* Ru (0001), bare, trimethylamine adsorbed, A = 1.01 nm² per cell: r2SCAN+rVV10 nearest-neighbor distance from the molecule's N to surface Ru 2.28 Å, net Bader charge on the adsorbed molecule 0.07 e